Simulation summary

zinc-blende AlP, neutral missing Al atom, 32-atom cell by PBEsol -> mean outward shift of the defect site's first shell of neighbours -0.095 Å, largest shift of a host atom 0.095 Å
Ga₅AlP₃As₃ (Pm, no. 6), neutral missing As atom (site 2 of 3), 24-atom cell by PBE -> mean outward shift of the defect site's first shell of neighbours -0.174 Å, largest shift of a host atom 0.596 Å